Simulation summary

ωB97M-V/SMD//B3LYP-D4 gives the formation of Si(OH)3(OOH) and As(OH)3 from H2O2 and Si(OH)3(OAs(OH)2) in an aqueous medium (undissociated solutes at 1 mol L⁻¹ in pure water, no explicit solvent molecules) (remark: checked against only a few measurements) a free energy of reaction ΔGr (T = 25 °C) of 16.6 kJ mol⁻¹ and a ΔE_rxn (electronic) of 32.3 kJ mol⁻¹. r²SCAN+rVV10 predicts that an Al atom (in C2H6Al; bonded to 2 C, and to Si of the surface) of the adsorbed product of the step Si-H* + AlMe3 → Si-AlMe2* + CH4 on Si0.5Ge0.5(100)-(2×1), with one H on each dimer atom (coverage 0.82 per nm²) (remark: one random arrangement of the alloy; the product may have lower forms) has a bond distance R(Al–C) of 1.95 angstrom, an adsorbate–surface Al–Si bond length of 2.45 angstrom and a height relative to the topmost heavy atom of the surface before adsorption of 2.3 angstrom. PBEsol predicts that Li diffusion along the Σ11 (113)[1-10] symmetric tilt grain boundary in fcc Rh (remark: the same calculation in r2SCAN missed its lab check) has an energy change on segregation from the lowest-energy site in bulk Rh (negative if energetically favourable) of -0.16 eV. r²SCAN predicts that a Ge-centred dangling bond with Si₂Ge back-bonds near the SiO2/Si0.5Ge0.5(001) interface with Si0.5Ge0.5 at its own relaxed lattice constant (0.5 Å into the Si0.5Ge0.5 from interface 2, total charge 0, reaction: Ge-H + H′2 → Ge-H′ + HH′) (remark: one path at one site in one model; the same calculation in HSE06 missed its lab check) has an energy of the reaction's starting structure, taking the isolated uncharged passivated site plus H2 in vacuum as zero of 0.26 eV, a transition-state energy relative to the isolated neutral passivated site and gas-phase H2 of 2.42 eV and a ΔE of the final state (reference: passivated site alone at q = 0 and free H2) of 0.26 eV. PBEsol ΔSCF on HSE06 geometries gives an O atom (bonded to 4 In at 2.16 to 2.27 Å; 2.8 Å from the defect's centre; 4.8 Å into the amorphous In2O3 from the interface) at an O vacancy with added 2 F (charge 0; 5.5 Å into the amorphous In2O3 from the interface) in a stack of amorphous HfO2 on amorphous In2O3 (remark: atoms' shifts narrowly missed their lab check; one small model of the interface; includes a wider rearrangement of the stack) an O 1s binding energy shift relative to the average inside the defect-free amorphous In2O3 of 0.56 eV, an initial-state component of the O 1s binding-energy shift, referenced to the average peak position inside the pristine a-In2O3 of 0.65 eV and a final-state contribution to the O 1s core-level shift relative to the mean line inside defect-free amorphous In2O3 of -0.09 eV. HSE06 + one-dimensional multiphonon theory predicts that the point defect Cr_Al in B3 aluminum arsenide (N↑ − N↓ equivalent to 2 μB at q = +1 and 3 μB at q = 0) (remark: may be a broken-symmetry spin state; from an extrapolated curve; such values missed their lab check badly, and real capture can be far faster) has a σp(T = 300 K) for direct multiphonon capture of a hole at a defect of charge 0 of 8e-15 cm², a σp(T = 150 K) for direct multiphonon capture of a hole at a defect of charge 0 of 6.1e-15 cm², a σp(T = 450 K) for direct multiphonon capture of a hole at a defect of charge 0 of 8.4e-15 cm², a hole capture coefficient Cp at 300 K by direct multiphonon capture, initial charge state 0 of 9.6e-08 cm³/s and an Ea of the hole-capture cross-section σp(T) around 300 K (initial charge state q = 0) of 0.01 eV. harmonic transition-state theory on optB88-vdW//rev-vdW-DF2 predicts that breakdown of Ti(CH2)(CH3) already adsorbed on Si/Ti-terminated Ti5Si3(0001) into Ti(CH3)* and CH2* (remark: the same calculation in rev-vdW-DF2 missed its lab check on barriers; the program warned about an electronic state) has a log10(k1/s⁻¹), forward step, T = 200 °C of 12.3, a log10(k1/s⁻¹), forward step, T = 300 °C of 12.4, a log10(k1/s⁻¹), forward step, T = 400 °C of 12.5 and a log₁₀(k_−1/s⁻¹), reverse step, per site with θ = 1 for each reacting adsorbate, T = 300 °C of 9.5. RPBE on rescaled r²SCAN geometries predicts that an extra H atom in amorphous Ta75Si25 (in one cell, at the highest saddle of the easiest endless path, with nearby atoms Ta 1.84, Ta 1.87, Ta 1.87 Å away, without zero-point energy) (remark: the same calculation in r2SCAN missed its lab check on diffusion barriers; for H in metallic glasses such barriers are mostly above the measured ones; a learned potential made the glass) has a per-atom activation energy of the permeation coefficient with H2 gas as the reference state of 0.25 eV and an activation energy for diffusion of 0.56 eV. HSE06 on r²SCAN geometries predicts that an O atom (bonded to 1 In, 1 Ga and 1 Zn at 1.85 to 2.26 Å) in amorphous oxide with a metal composition of In:Ga:Zn = 1:1:2 (pristine structure from quench run 7) (remark: such values missed their lab check; a learned potential made the glass) has a ¹⁷O quadrupolar coupling constant C_Q of 4.69 MHz. HSE06 predicts that a substitutional vanadium impurity at the Si site adjacent to a vacancy on the C sublattice in 4H-silicon carbide (space group P6_3mc) (4H polytype, charge +2, spin 1/2, on the hexagonal site of C and the quasi-cubic site of Si, about Cs symmetry, nucleus: C with 3 Si at 1.88 to 1.90 Å and 1 V at 1.93 Å, 1.93 Å from the atom with the most spin, mean of 2 alike) has an isotropic ¹³C hyperfine coupling constant of -20.9 MHz, a dipolar part of the ¹³C hyperfine interaction, (A∥ − A_iso)/2 of -2.55 MHz, a spin-up minus spin-down electron count in the atom's Voronoi cell of -0.046 electrons, a s-projected spin magnetization within the atom's PAW sphere of -0.004 electrons and an integrated p spin density inside the atomic PAW sphere of -0.033 electrons. LDA on r²SCAN+rVV10 geometries predicts that a shorted metal-ferroelectric-metal structure of Pca2_1 Hf0.5Zr0.5O2(001) with N-terminated TiN(111) as top and bottom electrodes (8 cation layers, ordered alloy, rock-salt TiN strained to match the film, abrupt interfaces, single domain, polarization referenced to cubic fluorite) (remark: not checked against measurements; an electrode reconstructed) has an out-of-plane electric field E_film (negative if opposed to the polarization P) of 8.3 MV/cm. r²SCAN predicts that cubic cadmium telluride (CdTe) (space group F-43m) (fully relaxed (001)[110] shear deformation) has a shear stress (true) at 21% applied shear strain of 3.70 GPa, a shear stress (true) at 24.5% applied shear strain of 4.14 GPa, a shear stress (true) at 28% applied shear strain of 4.45 GPa, a shear stress (true) at 31.5% applied shear strain of 4.66 GPa, a shear stress (true) at 33.7% applied shear strain of 4.73 GPa and a shear stress (true) at 35% applied shear strain of 4.72 GPa. r²SCAN on HSE06 geometries predicts that the Au_Si-Cr_i complex in diamond cubic silicon (charge -1, spin 2, about Cs symmetry, nucleus: Cr with 9 Si at 2.48 to 2.80 Å and 1 Au at 2.59 Å, part of the defect and with the most spin) (remark: sensitive to the k-mesh) has a spin-up minus spin-down electron count in the atom's Voronoi cell of 3.454 electrons. r²SCAN gives the 14 O atoms (those within 4 Å of the defect) at an O vacancy holding one H (charge -1; as H on metal; the missing O was bonded to 3 In and 1 Ga; nearest metals Ga at 1.8 Å, In at 2.2 Å, In at 2.4 Å, In at 2.7 Å and Ga at 2.8 Å) in amorphous In-Ga oxide (In:Ga = 1:2) (remark: not checked against measurements; a learned potential made the glass; metals trap two of the electrons, and in HSE06 such forms are almost never as stable as charge +1; includes a lasting rearrangement of the glass; without the cell's charged background, about 0.2 eV higher per unit of positive charge) an average initial-state O 1s core-level binding energy shift relative to the same atoms in the defect-free structure of 0.09 eV. RPBE on r²SCAN geometries gives the point defect In_Ir in orthorhombic iridium monosilicide (IrSi) (space group Pnma) (Δμi ≤ 0 and vacancy E_f ≥ 0 as the only bounds on the rich limits, no limits from other compounds) (remark: not checked against measurements) a defect formation energy of dissolved In, Ir-rich chemical potentials, bulk In reference of 1.88 eV and a defect formation energy of dissolved In, Si-rich chemical potentials, bulk In reference of 0.55 eV. r²SCAN predicts that an O atom (bonded to 1 In and 3 Zn; 3.95 Å from the defect) at an O vacancy with one H 2.1 Å away (charge -1; as H on metal; the missing O was bonded to 2 In and 2 Zn; the metals nearest to the vacant site are In at 1.4 Å, Zn at 2.2 Å, Zn at 2.6 Å, Zn at 2.7 Å and In at 2.7 Å) in amorphous oxide with a metal composition of In:Ga:Zn = 5:1:6 (remark: not checked against measurements; a learned potential made the glass; the structure isn't a minimum in HSE06; it may ionize in a larger cell; metals trap two of the electrons, and in HSE06 such forms are almost never as stable as charge +1; without the cell's charged background, about 0.2 eV higher per unit of positive charge; with the core hole its sign may differ) has an initial-state O 1s core-level shift (CLS) from the mean O binding energy in the defect-free film of 0.21 eV and a ΔEB(O 1s, initial state) with respect to the same site in the defect-free cell of 0.05 eV. DD-r²SCAN + one-dimensional multiphonon theory with HSE06 coupling gives the Al_Ga-O_i complex in monoclinic IGZO (InGaZnO4) (space group P2/m) (no cation disorder, net spin moment 1 μB in charge state -1 and 0 μB in charge state -2, charge state -2 being a metastable configuration) (remark: one charge is never the lowest (negative U); the pair isn't bound at some charges; one vibration describes it poorly; from an extrapolated curve; other routes probably dominate; such values missed their lab check badly, and real capture can be far faster) a σp(T = 300 K) for direct multiphonon capture of a hole at a defect of charge -2 of 1.1e-22 cm². r²SCAN+rVV10 + transition-state theory with a kT/h prefactor gives an unsaturated bond on a Si atom bonded to three other Si atoms, close to the interface of HfSiO4 on Si(001) (0.5 Å into the Si from interface 2, the lower (001) face of Si against HfSiO4, total charge 0, reaction: Si-H + H′2 → Si-H′ + HH′) (remark: one path at one site in one model; the same calculation in HSE06 missed its lab check) a log10 of the forward rate constant (s⁻¹) from the ZPE-corrected barrier at 125 °C of -17.5, a log10 of the forward rate constant (s⁻¹) from the ZPE-corrected barrier at 400 °C of -4.8, a log10 of the ZPE-corrected reverse rate constant in s⁻¹ at 125 °C of -17.7 and a log10 of the ZPE-corrected reverse rate constant in s⁻¹ at 400 °C of -5.0. r²SCAN+rVV10 gives a cluster of 6 Sb atoms on adsorbate-free Ge(100) in the p(2×2) buckled-dimer reconstruction (most favorable adsorption geometry found, cluster unreacted with the surface) (remark: this method missed its lab check) an E_bind per atom, free-atom reference (positive = stable) of 3.23 eV, a reaction energy for dissociation into adsorbed fragments of 4 and 2 atoms of -0.01 eV and a reaction energy for dissociation into adsorbed fragments of 3 and 3 atoms of 1.13 eV. r²SCAN gives S on P's site next to a vacancy of Ga in zinc-blende GaP (space group F-43m) (in its lowest form at each charge) (remark: the spin is unsure; not checked against measurements) an algebraically smallest eigenvalue of Pij, the elastic dipole tensor, in the 0 charge state (positive if the crystal expands) of -7.0 eV, a P2 (q = 0), elastic dipole tensor eigenvalue with P1 ≤ P2 ≤ P3 (positive for expansion) of -7.0 eV and a largest principal value of the elastic dipole tensor in charge state 0 (positive for lattice expansion) of 0.8 eV. r²SCAN+rVV10 gives Zn_3 on clean RuO2(110) (most favorable adsorption geometry found, cluster unreacted with the surface) (remark: this method missed its lab check; a much lower form may have been missed; the slab's magnetism may be an artefact; a cluster changed between flat and heaped in this method; the heaped form may be barely stable, or a saddle) an Eb = [n E_adatom/slab − E_cluster/slab − (n − 1) E_slab]/n of 0.52 eV, an energy required to detach a single atom from the cluster onto the bare surface as an isolated adatom of 0.32 eV, a formation energy per atom relative to the bulk metal of -0.11 eV and an E_bind per atom, free-atom reference (positive = stable) of 1.79 eV. HSE06 gives an O vacancy holding one H (charge 0; as H on metal; the missing O was bonded to 2 Ga and 1 Zn; nearest metals Ga at 1.6 Å, Zn at 1.8 Å, Ga at 3.0 Å, Zn at 3.3 Å and Ga at 3.4 Å) in amorphous Ga-Zn oxide (Ga:Zn = 2:1) (remark: not checked against measurements; a learned potential made the glass) a relative energy referenced to the average of the two adjacent charge states (if positive, not stable at any Fermi level) of 1.62 eV. DD-r²SCAN gives the F_O-V_In complex in bixbyite indium(III) oxide (space group Ia-3) (indium site having 6 oxygen neighbours, mean distance 2.19 Å, excess of spin-up over spin-down worth 1 μB at charge -1 and 0 μB at charge -2) (remark: one charge is never the lowest (negative U); the host also self-traps holes; from an extrapolated curve; such barriers missed their lab check, and real ones can be far lower) a classical hole capture barrier at charge -2 from the configuration coordinate diagram of 0.35 eV. PBE0-D3(BJ) on r²SCAN+rVV10 geometries gives the reaction Si-O + HCl → Si-Cl + H-O of one molecule with one Si-O bond in BSG (Si30B8O72, B:Si = 4:15) (for one representative 1.62 Å Si–O bond, attacked Si coordinated by 4 O, leaving O by 2 Si, Si–O–Si angle 151°) (remark: the glass is a bond-switching model) a calculated Eg (Γ point, unreacted cell without the molecule) of 8.25 eV, a calculated Eg(Γ) of the cell in the reactant complex of 8.15 eV, a calculated Γ-point band gap of the cell at the transition state of 7.25 eV and a calculated Γ–Γ gap of the periodic cell in the product configuration of 7.83 eV. HSE06 predicts that Al on C's site next to N on C's site in C (space group Fd-3m) (charge +1, spin 1/2, about Cs symmetry, nucleus: C with 4 C at 1.52 to 1.55 Å, 2.36 Å from the atom with the most spin, mean of 2 alike, the lower in isotropic coupling's size of 2 such) (remark: probably depends on the cell's size) has a ¹³C hyperfine tensor eigenvalue with the smallest absolute value of 3.67 MHz, an A(¹³C) principal value (second largest in magnitude) of 3.92 MHz, a ¹³C hyperfine tensor eigenvalue with the largest absolute value of 13.6 MHz and a core-polarization contribution to the ¹³C isotropic hyperfine coupling constant of -3.47 MHz. HSE06 ΔSCF on r²SCAN+rVV10 geometries gives a surface O atom (bonded to 3 Zr, and to Hf of the adsorbate; 1.7 Å below the adsorbate-free surface's top heavy atom) beside the adsorbed product of the step O-H* + Hf(NEtMe)4 → O-Hf(NEtMe)3* + HNEtMe on hydroxylated monoclinic ZrO2(-111), with 2.3 terminal OH, 2.3 bridging OH and 2.3 H2O per nm² (coverage 0.75 per nm²) (remark: its lab check passed, but had no case like this; the product may have lower forms) an O 1s core ionization energy (relative to the vacuum level of the surface with no adsorbate, calibrated using one experimental peak) of 534.53 eV and an O 1s binding energy shift relative to the substrate peak of 0.03 eV. harmonic transition-state theory on optB88-vdW//rev-vdW-DF2 gives the reaction SiCl4* → SiCl3* + Cl* on Ni-terminated δ-Ni2Si(100) (axes b < a < c) precovered with 3.8 SiCl per nm² (1.05 nm² cell) (remark: the same calculation in rev-vdW-DF2 missed its lab check on clean surfaces' barriers; any barrier to entering the layer is left out; the saddle is mainly another motion than the bond's breaking) a log10 of the reactive uptake coefficient at 300 °C, excluding site blocking by the layer of -0.2. G0W0@ωB97X-D3(BJ)//ωB97X-D3(BJ) predicts that gaseous GeCl3(NEtMe) (name: trichloro(ethylmethylamino)germane) has an electron binding energy of occupied level 7, numbered downward from the highest with degenerate levels taken together of 13.4 eV, an electron binding energy of occupied level 8, numbered downward from the highest with degenerate levels taken together of 13.6 eV, an electron binding energy of occupied level 9, numbered downward from the highest with degenerate levels taken together of 14.0 eV, an electron binding energy of occupied level 10, numbered downward from the highest with degenerate levels taken together of 14.1 eV, an electron binding energy of occupied level 11, numbered downward from the highest with degenerate levels taken together of 14.4 eV and an electron binding energy of occupied level 12, numbered downward from the highest with degenerate levels taken together of 14.7 eV. HSE06 ΔSCF on r²SCAN+rVV10 geometries predicts that an O atom (in C4H13N2OSn; bonded to H and Sn, and to Ga of the surface) of the adsorbed product of the step O-Sn(NMe2)3* + H2O → O-Sn(NMe2)2(OH)* + HNMe2 (earlier: Sn(NMe2)4 binds at O-H and loses NMe2 as HNMe2) on hydroxyl-covered β-Ga2O3(010) slab with 5.8 terminal and 5.8 bridging OH per nm² of surface (surface coverage 0.73 nm⁻²) (remark: not checked against measurements; the product may have lower forms) has an O 1s binding energy shift relative to O bonded to 2 H in gas-phase H2O of -3.17 eV. r²SCAN+rVV10 gives polar orthorhombic (Pca21) Hf0.25Zr0.75O2 with Y on 6.25% of the cation sites and compensating vacancies on 1.56% of the O sites (unstressed, one Zr23Hf7Y2O63 SQS, uniform polarization inversion, SA-type oxygen displacement across the cation planes, Pbcm structure on the path) a mean anion displacement relative to the cations of 0.710 angstrom and an effective charge of an anion over its travel of -2.02 e. r²SCAN predicts that the Sr_Hf-H_i complex in ferroelectric orthorhombic hafnia (charge -1, C1 symmetry, local vibrational mode: the highest of 3, mainly a stretch of O-H) (remark: the structure may be metastable in r2SCAN) has a ν_anh(0→1) of the uncoupled mode of 3390 cm^-1, a ν_anh(0→2) of 6572 cm^-1, an anharmonically corrected fundamental band position after H-to-D exchange of 2506 cm^-1, an anharmonic isotopic frequency ratio ν_H/νD of 1.352 and a relative frequency shift due to anharmonicity Δν_anh/ν_harm of -5.5 %. rev-vdW-DF2 predicts that the band of the bend of OH bonded to Hf and Si (mixed with the Si-O stretch of OH bonded to Si; bend of OH bonded to Si; the higher in wavenumber of 2 such; 2 modes per cell) at the reacting site before the step Hf-O-H* + TiCl4 → Hf-O-TiCl3* + HCl (earlier: HfCl4 binds at O-H and loses Cl as HCl, then H2O replaces the grafted group's Cl with OH, releasing HCl (three times)) on α-cristobalite SiO2(101) with 4.9 single silanols per nm² (1.6 nm² cell) (remark: not checked against measurements) has an IR intensity per cell from the dynamic dipole normal to the surface of 23 km/mol.